DFT results

Task: estimate the LAK result for monoclinic Hf2MnIn2S6 (C2/m).
Answer: maximum local spin moment 4.403 Bohr magnetons

Q: What does r²SCAN give for F replacing O (5-fold site) in hexagonal CrLiRbO4 (P63) (1 out of 24) (remark: doubtful: the run may have ended in a false, metastable or unconverged electronic or spin state)?
A: The calculated widest gap in the density of states around EF is 2.699 eV.

Q: What does GGA-PBEsol give for Li replacing Ru in marcasite-type ruthenium dinitride (1 out of 8)?
A: The lattice parameter a is 4.012 Å, the lattice constant b is 4.863 Å, the lattice parameter c is 2.741 Å, the mean dopant–neighbour distance over the 6 closest atoms is 2.183 Å and the per-atom volume change ΔV/V0 is 1.381 %.

Task: estimate the HSE06+D3 result for a sheet of monoclinic Ga5InSe2S4 (Cm) (1 ML).
Answer: calculated Eg (direct) 3.161 eV

Task: estimate the GGA-PBEsol result for Br replacing Se (site 3 of 3) in triclinic Sc5TeSe5 (P-1) (1 out of 15).
Answer: average DOS within approximately ±0.4 eV of the Fermi level 0.498 states/eV per atom

Q: What does r²SCAN give for Sb replacing Ta (site 1 of 3) in hexagonal Ta2S3 (P6322) (1 out of 24)?
A: The average DOS within approximately ±0.4 eV of the Fermi level is 0.417 states/eV per atom.

Q: What does HSEsol give for the (010) surface of Mg2ZnTe3 (Cc) (13.4 Å film)?
A: The calculated Eg is 2.94 eV.

Q: What does HISS give for the (100) surface plane of anti-Ruddlesden-Popper Na4OI2 (11.6 Å thick)?
A: The E_vac − E_VBM is 5.78 eV.

Q: What does HSE give for triclinic PtNi3Pd8 (P1)?
A: The magnetic moment is 0.53 Bohr magnetons per atom.

Q: What does HSE give for Y8Ru (P-62m)?
A: The average DOS within approximately ±0.4 eV of the Fermi level is 0.962 states/eV per atom.

Q: What does PET-MAD-S 1.6 (machine-learned potential) give for triclinic Sn4K2SeS7 (P1)?
A: The compression modulus is 18 GPa.

Q: What does DFT-LDA give for Al replacing Ga in monoclinic GaY4TeSe2 (P2/m) (1 out of 4) (remark: doubtful: it includes the strain energy of another functional's geometry)?
A: The substitution energy E_sub is 0.92 eV.

Q: What does HSE give for a sheet of rhombohedral Ge2O3 (R-3) (2L)?
A: The CBM depth below vacuum is 2.00 eV.

Task: estimate the HISS result for the (100) surface plane of monoclinic Zn5Pd6Fe (C2/m) (13.0 Å thick).
Answer: calculated Eg 0.00 eV

Task: estimate the B3PW91 result for cubic AlPtHfLi (F-43m).
Answer: calculated widest gap in the density of states around EF 2.244 eV and calculated E_gap (HOMO-LUMO) 2.244 eV

Task: estimate the HSE result for the (11-20) surface of Nb2GaC MAX phase (P63/mmc) (4.7 Å film).
Answer: calculated Eg 0.00 eV

Task: estimate the r²SCAN result for Br replacing N in cubic manganese mononitride (Fm-3m) (1 out of 16) (remark: not the ground state; doubtful: it includes the strain energy of another functional's geometry).
Answer: substitution energy E_sub 4.69 eV

Task: estimate the r2SCAN+SOC result for monoclinic Nb3Ti2N5 (C2/m).
Answer: average DOS within approximately ±0.2 eV of the Fermi level 0.419 states/eV per atom

Task: estimate the r2SCAN+rVV10 result for the (10-10) surface plane of hexagonal Sn3NiPd2La3 (P-62m) (6.6 Å thick).
Answer: average DOS within approximately ±0.2 eV of the Fermi level 0.736 states/eV per atom

Q: What does GGA-PBEsol give for a (10-10) film of CaBa5 (approximately 13 Å in thickness, {11-20}-oriented with respect to the parent hexagonal axes) (remark: doubtful: the cells may differ in a second way, such as a distortion that only some of them made, so their differences needn't come from the stated change)?
A: The average DOS within approximately ±0.2 eV of the Fermi level is 1.567 states/eV per atom.

Q: What does GGA-PBEsol give for S replacing N in trigonal Cd2OsC6N6 (P-31m) (1 out of 18)?
A: The net spin magnetic moment per cell is 1 Bohr magnetons and the maximum local spin moment is 0.262 Bohr magnetons.

Q: What does r²SCAN give for monoclinic Co3CsO6 (C2/m)?
A: The average DOS within approximately ±0.4 eV of the Fermi level is 0.514 states/eV per atom, the degree of spin polarisation around EF is -81.44 % and the maximum local spin moment is 0.546 Bohr magnetons.

Q: What does r2SCAN+D3(BJ) give for hexagonal Mo3Hf2Si (P63/mmc)?
A: The average DOS within approximately ±0.4 eV of the Fermi level is 0.667 states/eV per atom.

Q: What does AM05 give for Br replacing S (site 3 of 3) in monoclinic Cd6S5Se (P2/m) (1 out of 10) (remark: doubtful: it includes the strain energy of another functional's geometry)?
A: The substitution energy E_sub is -0.44 eV.

Task: estimate the MS-PBEl result for tetragonal FeSrCaBaO6 (I-4).
Answer: magnetic moment 0.40 Bohr magnetons per atom

Task: estimate the SCAN+rVV10 result for rhombohedral Ti2Zr5N7 (R-3m).
Answer: average DOS within approximately ±0.4 eV of the Fermi level 0.347 states/eV per atom

Task: estimate the r2SCAN+D3(BJ) result for HfTiSe2Te2 (Cm).
Answer: mean layer spacing 6.481 Å

Q: What does HSE give for a sheet of monoclinic Sn2CdO2Br2 (C2/m) (1 ML)?
A: The calculated Eg (direct) is 3.381 eV.

Task: estimate the GGA-PBEsol result for the (10-10) surface plane of hexagonal In2AuLa3Mg3 (P-62m) (13.3 Å thick).
Answer: average DOS within approximately ±0.2 eV of the Fermi level 1.139 states/eV per atom

Q: What does r2SCAN+D3(BJ) give for a sheet of monoclinic Hf4SSe6Te (Cm) (2L)?
A: The calculated Eg (direct) is 0.559 eV.

Task: estimate the r²SCAN result for the (11-20) surface plane of rhombohedral SnInAg (R3m) (5.0 Å thick).
Answer: surface energy σ 0.42 J/m^2

Task: estimate the r2SCAN+D3(BJ)-ATM result for a neutral Pt-site vacancy (site 2 of 4) in trigonal Pt4HfSe9Te (P3m1) (45-atom supercell, elemental reference states) (remark: doubtful: it includes the strain energy of another functional's geometry).
Answer: formation energy E_f 3.37 eV